Q: What does r2SCAN give for the (001) face of Mg-In compound Mg7In (space group No. 139) (terminated by 2 Mg over 2 Mg and MgIn)?
A: The work function φ is 3.79 eV.

Task: estimate the r2SCAN result for the (01-11) face of calcium copper fluoride (CaCu2F9) (space group No. 150) (terminated by F over 3 F) (remark: The work function lies outside the usual range, so it may be wrong; The electron affinity lies outside the usual range, so it may be wrong).
Answer: work function φ 9.27 eV

Q: What does r2SCAN give for the (11-20) face of silver zinc fluoride (Ag7ZnF12) (space group No. 148) (terminated by F over Ag)?
A: The work function φ is 6.60 eV.

Task: estimate the r2SCAN result for the (112) face of ordered Ge0.3125Si0.6875 (space group No. 8) (terminated by Ge2Si6 over Ge3Si5).
Answer: work function φ 4.92 eV

Q: What does r2SCAN give for the (10-11) face of Mg2Sr Laves phase (terminated by Mg over Mg and Mg)?
A: The work function φ is 3.05 eV.

Task: estimate the r2SCAN result for the (001) surface of Sr4Mg3Ag (space group P4/mmm) (ending in Mg over Sr, Mg, Sr and Ag).
Answer: work function φ 3.36 eV

Task: estimate the r2SCAN result for the (001) surface of La2Co3NiP4 (space group P-4m2) (ending in half a plane of P over La).
Answer: work function φ 3.85 eV

Task: estimate the r2SCAN result for the (001) face of Sc4AsS2 (space group No. 63) (terminated by half a plane of ScAs over Sc).
Answer: work function φ 3.37 eV

Task: estimate the r2SCAN result for the (111) face of half-Heusler PdYSb (terminated by Sb over Pd).
Answer: work function φ 5.16 eV

Task: estimate the r2SCAN result for the (001) face of Y-Co-Al compound YCo2Al10 (space group No. 63) (terminated by Al over Al and Co2Al2).
Answer: work function φ 4.32 eV

Task: estimate the r2SCAN result for the (01-12) surface of Y2Ir3Al (space group R-3m) (ending in Y over 2 Ir).
Answer: work function φ 3.05 eV

Task: estimate the r2SCAN result for the (10-10) face of La-Ni-Ir-Zn compound La3NiIr2Zn3 (space group No. 189) (terminated by Ir over La).
Answer: work function φ 3.14 eV